Compound  Symmetry  Theory  Result
Ti6Pt5Ga  C2/m  r2SCAN  magnetic moment 0.00 μB per atom
CaAu11Ga  C2/m  r2SCAN  unscreened Drude plasma energy 5.29 eV; lowest unscreened intraband plasma energy over electric-field directions 4.65 eV; plasmonic figure of merit −ε′/ε″ at 633 nm 1.1; solar absorptance αs (opaque) 29 %; luminous transmittance T_lum for a 10 nm thin film 37 %; energy width ΔE of the hyperbolic window 0.00 eV
La8Co3Pt  P1  r2SCAN  largest on-site spin moment (sphere-integrated) 0.25 μB
Ac2MnFeO6  Cmmm  r2SCAN+U  actinium 5f occupation number per atom 0.4; occupied Ac 5f band center relative to the valence band maximum -3.89 eV; oxygen 2p occupation number per atom 4.9; occupied O 2p band center relative to the valence band maximum -3.81 eV
Li2CaHfF8  I-4  r2SCAN  Ca-site Vzz -0.74 ×10²¹ V/m²; Ca-site field-gradient asymmetry parameter 0.00; modulus of the calcium nuclear quadrupole coupling e²Qq/h 0.732 MHz; highest-frequency Ca NQR line 0.157 MHz; Hf-site Vzz -5.03 ×10²¹ V/m²; Hf-site field-gradient asymmetry parameter 0.00
Cu2ZnHfS4  I-42m  r2SCAN  copper 3d occupation number per atom 9.7; occupied Cu 3d band center relative to the valence band maximum -1.55 eV; zinc 3d occupation number per atom 10; occupied Zn 3d band center relative to the valence band maximum -7.08 eV; hafnium 5d occupation number per atom 2.6; sulfur 3p occupation number per atom 4.9
MnSc2S4  C2/m  r2SCAN  mean Bader atomic volume of manganese 11.5 Å^3; mean Bader atomic volume of scandium 10.1 Å^3; mean Bader atomic volume of sulfur 27.5 Å^3
Ga6Al5  C2/m  r2SCAN  minimum gallium–aluminum bond distance d_min 2.69 Å
Na2BaU2O7  I4/mmm  r2SCAN+U  V/N 15.9 A^3/atom
Hf5Zr5Sb6  Amm2  r2SCAN  net magnetization 0.081 T; spin polarisation P(EF) 24 %
K2H2Se  C2/c  r2SCAN shifted to the HSE06 gap  threshold energy for direct absorption of 1 per micrometer 4.56 eV; calculated offset of the absorption onset above the band gap 0.07 eV; threshold energy for direct absorption of 10 per micrometer 4.64 eV; α_dir(589 nm) 0.00 per μm; ideal solar cell efficiency for a 0.5 μm thick absorber with direct absorption only 0.0 %
La4CoBi2  I4/mmm  r2SCAN+rVV10  shear modulus 28.2 GPa; elastic modulus 72.4 GPa; lateral contraction ratio ν 0.28; crystallographic density Dx 7.73 g/cm^3; incompressibility K 55.9 GPa; universal anisotropy factor AU 0.19
La5InS8  I-4  r2SCAN  lanthanum 5d occupation number per atom 1.7; lanthanum 4f occupation number per atom 0.2; occupied La 4f band center relative to the valence band maximum -2.41 eV; indium 5s occupation number per atom 1.8; occupied In 5s band center relative to the valence band maximum -2.72 eV; indium 5p occupation number per atom 1.0
Sn3IrS8  C2/m  r2SCAN+rVV10  electronic DOS at the Fermi energy 0.40 per eV per atom
ZrPtZn  Cmcm  r2SCAN  shear modulus 51.7 GPa; elastic modulus 140 GPa; lateral contraction ratio ν 0.36; crystallographic density Dx 11.2 g/cm^3; incompressibility K 162 GPa; universal anisotropy factor AU 0.82
LiLaCd2O4  Cmcm  r2SCAN  conduction-band effective mass along c 0.28 mₑ; electron effective mass along a 0.30 mₑ; electron effective mass along the b axis 0.41 mₑ